According to r²SCAN+rVV10, C19H13ClO (Pc, no. 7) has a number of electrons in occupied 2p states per C atom of 2.8, a VBM-referenced center of mass of the occupied C 2p partial DOS of -4.81 eV, a number of electrons in occupied 1s states per H atom of 0.7, a VBM-referenced center of mass of the occupied H 1s partial DOS of -5.85 eV, a number of electrons in occupied 2p states per O atom of 4.6 and a VBM-referenced center of mass of the occupied O 2p partial DOS of -3.16 eV.

According to r²SCAN, NaCd2ZnF8 (Cmmm, no. 65) has a number of electrons in occupied 4d states per Cd atom of 9.9, a VBM-referenced center of mass of the occupied Cd 4d partial DOS of -4.92 eV, a number of electrons in occupied 3d states per Zn atom of 9.7, a VBM-referenced center of mass of the occupied Zn 3d partial DOS of -4.31 eV, a number of electrons in occupied 2p states per F atom of 5.7 and a VBM-referenced center of mass of the occupied F 2p partial DOS of -1.91 eV.

According to r²SCAN, CaAg2SnF8 (P2/m, no. 10) has a number of electrons in occupied 4d states per Ag atom of 10, a VBM-referenced center of mass of the occupied Ag 4d partial DOS of -0.87 eV, a number of electrons in occupied 5s states per Sn atom of 0.6, a VBM-referenced center of mass of the occupied Sn 5s partial DOS of -8.51 eV, a number of electrons in occupied 5p states per Sn atom of 0.7 and a VBM-referenced center of mass of the occupied Sn 5p partial DOS of -6.26 eV.

According to r²SCAN+rVV10, C12H10Br3N2Sb (P-1, no. 2) has a number of electrons in occupied 2p states per N atom of 3.5, a VBM-referenced center of mass of the occupied N 2p partial DOS of -5.23 eV, a number of electrons in occupied 1s states per H atom of 0.7, a VBM-referenced center of mass of the occupied H 1s partial DOS of -6.33 eV, a number of electrons in occupied 2p states per C atom of 2.7 and a VBM-referenced center of mass of the occupied C 2p partial DOS of -5.36 eV.

According to r²SCAN, KNdW2O8 (C2/m, no. 12) has a number of electrons in occupied 2p states per O atom of 4.8 and a VBM-referenced center of mass of the occupied O 2p partial DOS of -2.07 eV.

At the r²SCAN+rVV10 level, MgHgTe2 (Pmn21) shows a number of electrons in occupied 5d states per Hg atom of 10, a VBM-referenced center of mass of the occupied Hg 5d partial DOS of -6.69 eV, a number of electrons in occupied 5s states per Te atom of 1.9, a VBM-referenced center of mass of the occupied Te 5s partial DOS of -10.87 eV, a number of electrons in occupied 5p states per Te atom of 5.1 and a VBM-referenced center of mass of the occupied Te 5p partial DOS of -2.03 eV.

At the r²SCAN level, Ca2Ni3IrGa4 (P-4m2) shows a number of electrons in occupied 3d states per Ni atom of 8.9, an occupied Ni 3d band center relative to the Fermi level of -1.84 eV, a number of electrons in occupied 5d states per Ir atom of 8.2, an occupied Ir 5d band center relative to the Fermi level of -2.74 eV, a number of electrons in occupied 4s states per Ga atom of 1.3 and an occupied Ga 4s band center relative to the Fermi level of -6.73 eV.

At the r²SCAN level, MgMn2AlGe2 (P4mm) shows a number of electrons in occupied 3d states per Mn atom of 5.7, an occupied Mn 3d band center relative to the Fermi level of -3.12 eV, a number of electrons in occupied 3p states per Al atom of 2.0, an occupied Al 3p band center relative to the Fermi level of -4.81 eV, a number of electrons in occupied 4s states per Ge atom of 1.5 and an occupied Ge 4s band center relative to the Fermi level of -9.21 eV.

At the r²SCAN level, Mo4ZnAlC2 (P-6m2, no. 187) shows a number of electrons in occupied 4d states per Mo atom of 5.2, an occupied Mo 4d band center relative to the Fermi level of -3.38 eV, a number of electrons in occupied 3d states per Zn atom of 9.9, an occupied Zn 3d band center relative to the Fermi level of -7.03 eV, a number of electrons in occupied 3p states per Al atom of 2.1 and an occupied Al 3p band center relative to the Fermi level of -3.68 eV.

At the r²SCAN level, ordered BaMg1.5Zn0.5Sn2 (P-4m2, no. 115) shows a number of electrons in occupied 5p states per Sn atom of 3.9 and an occupied Sn 5p band center relative to the Fermi level of -2.13 eV.

According to r²SCAN+rVV10, La4Ni3Bi8 (P-4m2) has a number of electrons in occupied 5d states per La atom of 2.2, a number of electrons in occupied 4f states per La atom of 0.2, an occupied La 4f band center relative to the Fermi level of -1.43 eV, a number of electrons in occupied 3d states per Ni atom of 8.9, an occupied Ni 3d band center relative to the Fermi level of -1.56 eV and a number of electrons in occupied 6s states per Bi atom of 1.7.

According to r²SCAN, TlMnHfS3 (Cmcm, no. 63) has a number of electrons in occupied 6s states per Tl atom of 1.9, an occupied Tl 6s band center relative to the Fermi level of -6.03 eV, a number of electrons in occupied 6p states per Tl atom of 0.9, a number of electrons in occupied 3d states per Mn atom of 5.5, an occupied Mn 3d band center relative to the Fermi level of -3.44 eV and a number of electrons in occupied 5d states per Hf atom of 2.9.

According to r²SCAN, Li2CaSn (Fm-3m, no. 225) has a number of electrons in occupied 5s states per Sn atom of 1.6, an occupied Sn 5s band center relative to the Fermi level of -7.77 eV, a number of electrons in occupied 5p states per Sn atom of 4.4 and an occupied Sn 5p band center relative to the Fermi level of -2.34 eV.

According to r²SCAN, Li2PtAu5 (I4/mmm, no. 139) has a number of electrons in occupied 5d states per Pt atom of 9.3, an occupied Pt 5d band center relative to the Fermi level of -2.43 eV, a number of electrons in occupied 5d states per Au atom of 9.7 and an occupied Au 5d band center relative to the Fermi level of -4.41 eV.

At the r²SCAN+U+rVV10 level, (NH4)2TiF5 (Pnma, no. 62) shows a number of electrons in occupied 2p states per F atom of 5.7 and a VBM-referenced center of mass of the occupied F 2p partial DOS of -5.55 eV.

According to r²SCAN, Ti2NbNi2Zn2 (R-3m, no. 166) has a number of electrons in occupied 3d states per Ti atom of 3.0, an occupied Ti 3d band center relative to the Fermi level of -1.80 eV, a number of electrons in occupied 4d states per Nb atom of 4.7, an occupied Nb 4d band center relative to the Fermi level of -1.97 eV, a number of electrons in occupied 3d states per Ni atom of 8.8 and an occupied Ni 3d band center relative to the Fermi level of -2.38 eV.

According to r²SCAN+U, Ca2CoF6 (P21/c, no. 14) has a number of electrons in occupied 3d states per Co atom of 7.2, a VBM-referenced center of mass of the occupied Co 3d partial DOS of -2.18 eV, a number of electrons in occupied 2p states per F atom of 5.8 and a VBM-referenced center of mass of the occupied F 2p partial DOS of -3.72 eV.

At the r²SCAN level, Ag3Sn (Cmcm, no. 63) shows a number of electrons in occupied 4d states per Ag atom of 9.8, an occupied Ag 4d band center relative to the Fermi level of -5.07 eV, a number of electrons in occupied 5s states per Sn atom of 1.7, an occupied Sn 5s band center relative to the Fermi level of -7.45 eV, a number of electrons in occupied 5p states per Sn atom of 3.2 and an occupied Sn 5p band center relative to the Fermi level of -3.29 eV.

At the r²SCAN level, Ca4LaO(BO3)3 (Cm) shows a number of electrons in occupied 2p states per O atom of 5.1 and a VBM-referenced center of mass of the occupied O 2p partial DOS of -2.32 eV.

According to r²SCAN, YPt5Sb (P4/mmm, no. 123) has a number of electrons in occupied 4d states per Y atom of 2.2, an occupied Y 4d band center relative to the Fermi level of -3.78 eV, a number of electrons in occupied 5d states per Pt atom of 9.0, an occupied Pt 5d band center relative to the Fermi level of -3.53 eV, a number of electrons in occupied 5s states per Sb atom of 1.5 and an occupied Sb 5s band center relative to the Fermi level of -11.06 eV.

At the r²SCAN level, Y3HfGa12 (P4/mmm, no. 123) shows a number of electrons in occupied 4p states per Ga atom of 1.9 and an occupied Ga 4p band center relative to the Fermi level of -3.50 eV.

At the r²SCAN+rVV10 level, TlSe-type InGaSe2 (I4/mcm) shows a number of electrons in occupied 4p states per Se atom of 4.5 and an occupied Se 4p band center relative to the Fermi level of -3.06 eV.

According to r²SCAN+rVV10, Sb4O5F2 (P21/c) has a number of electrons in occupied 2p states per F atom of 5.6 and a VBM-referenced center of mass of the occupied F 2p partial DOS of -3.94 eV.

According to r²SCAN, ordered Rb0.5Li0.5NH2SO3 (P-1, no. 2) has a number of electrons in occupied 4p states per Rb atom of 6.0, a VBM-referenced center of mass of the occupied Rb 4p partial DOS of -8.31 eV, a number of electrons in occupied 2p states per N atom of 4.3, a VBM-referenced center of mass of the occupied N 2p partial DOS of -4.08 eV, a number of electrons in occupied 1s states per H atom of 0.5 and a VBM-referenced center of mass of the occupied H 1s partial DOS of -6.75 eV.

At the r²SCAN+rVV10 level, Sc3SbTe2 (C2/c, no. 15) shows a number of electrons in occupied 5s states per Te atom of 1.7, an occupied Te 5s band center relative to the Fermi level of -12.81 eV, a number of electrons in occupied 5p states per Te atom of 4.7 and an occupied Te 5p band center relative to the Fermi level of -4.48 eV.

At the r²SCAN+rVV10 level, BiSn5Se7 (Cmcm, no. 63) shows a number of electrons in occupied 4p states per Se atom of 4.5 and an occupied Se 4p band center relative to the Fermi level of -3.11 eV.

At the r²SCAN level, Pd7InP2Te2 (I4/mmm) shows a number of electrons in occupied 3p states per P atom of 3.4, an occupied P 3p band center relative to the Fermi level of -4.15 eV, a number of electrons in occupied 5s states per Te atom of 1.8, an occupied Te 5s band center relative to the Fermi level of -11.52 eV, a number of electrons in occupied 5p states per Te atom of 4.1 and an occupied Te 5p band center relative to the Fermi level of -3.33 eV.

At the r²SCAN level, Hf2ZrPt2 (P4/mbm) shows a number of electrons in occupied 5d states per Hf atom of 3.0, an occupied Hf 5d band center relative to the Fermi level of -2.66 eV, a number of electrons in occupied 4d states per Zr atom of 3.0, an occupied Zr 4d band center relative to the Fermi level of -1.66 eV, a number of electrons in occupied 5d states per Pt atom of 8.8 and an occupied Pt 5d band center relative to the Fermi level of -4.12 eV.

According to r²SCAN, cascandite (CaScSi3O8(OH)) has a number of electrons in occupied 2p states per O atom of 5.2 and a VBM-referenced center of mass of the occupied O 2p partial DOS of -2.31 eV.

At the r²SCAN level, π-GdBO3 (C2/c, no. 15) shows a number of electrons in occupied 2p states per O atom of 4.9 and a VBM-referenced center of mass of the occupied O 2p partial DOS of -2.48 eV.

According to r²SCAN+rVV10, Ce4Sb3 (I-43d, no. 220) has a number of electrons in occupied 5d states per Ce atom of 2.1, an occupied Ce 5d band center relative to the Fermi level of -2.25 eV, a number of electrons in occupied 4f states per Ce atom of 1.2, an occupied Ce 4f band center relative to the Fermi level of -0.59 eV, a number of electrons in occupied 5s states per Sb atom of 1.5 and an occupied Sb 5s band center relative to the Fermi level of -9.37 eV.

According to r²SCAN, PaON (Pnma, no. 62) has a number of electrons in occupied 2p states per N atom of 3.7 and a VBM-referenced center of mass of the occupied N 2p partial DOS of -1.70 eV.